Simulation summary

- MnFe2Pt [R-3m]: hybrid DFT (HSE06) (remark: not the ground state) volume per atom 14.5 Å^3/atom